DFT results

Q: What does PBEsol on r2SCAN geometries give for glide by [010] on the (001) slip plane of indium metal (I4/mmm) (remark: not checked against measurements)?
A: The unstable stacking fault energy (relaxed only along the normal) is 53.7 mJ/m².

Task: estimate the r2SCAN result for slip by 1/6[11-2] on (111) in Rh (Fm-3m) (remark: not checked against measurements).
Answer: unstable stacking fault energy (relaxed only along the normal) 496 mJ/m², fraction of the slip at the energy's maximum (relaxed only along the normal) 0.56, greatest restoring stress (relaxed only along the normal) 9.18 GPa and fault energy after the whole slip (relaxed only along the normal) 249 mJ/m²

Q: What does RPBE on r2SCAN geometries give for the γ-line for a rigid shift of 1/3[1-100] on the (0001) plane of osmium (P63/mmc) (remark: not checked against measurements)?
A: The unstable stacking fault energy (relaxed only along the normal) is 1226 mJ/m² and the fault energy after the whole slip (relaxed only along the normal) is 730 mJ/m².

Q: What does r2SCAN give for the γ-line for a rigid shift of 1/2[11-1] on the (112) plane of ruthenium monoaluminide (Pm-3m) (remark: not checked against measurements)?
A: The unstable stacking fault energy (relaxed only along the normal) is 1309 mJ/m², the fraction of the slip at the energy's maximum (relaxed only along the normal) is 0.56, the greatest restoring stress (relaxed only along the normal) is 17.68 GPa and the fault energy after the whole slip (relaxed only along the normal) is 1008 mJ/m².

Task: estimate the PBEsol on r2SCAN geometries result for slip by 1/2[110] on (001) in GaAs (F-43m) (between atomic planes 1.42 Å apart) (remark: not checked against measurements).
Answer: unstable stacking fault energy (relaxed only along the normal) 1902 mJ/m²

Q: What does LDA on r2SCAN geometries give for slip by 1/6[11-2] on (111) in CdTe (F-43m) (in the glide set, with 10×10²⁰ free holes per cm³) (remark: not checked against measurements)?
A: The unstable stacking fault energy (relaxed only along the normal) is 526 mJ/m² and the fault energy after the whole slip (relaxed only along the normal) is 15.4 mJ/m².

Q: What does r2SCAN give for the γ-line for a rigid shift of 1/2[1-10] on the (110) plane of zirconium mononitride (Fm-3m) (remark: not checked against measurements)?
A: The unstable stacking fault energy (relaxed only along the normal) is 1407 mJ/m², the fraction of the slip at the energy's maximum (relaxed only along the normal) is 0.37 and the greatest restoring stress (relaxed only along the normal) is 22.46 GPa.

Q: What does LDA on r2SCAN geometries give for glide by [0001] on the (11-20) slip plane of AuSn (P63/mmc) (between atomic planes 2.18 Å apart) (remark: not checked against measurements)?
A: The unstable stacking fault energy (also relaxed sideways) is 536 mJ/m².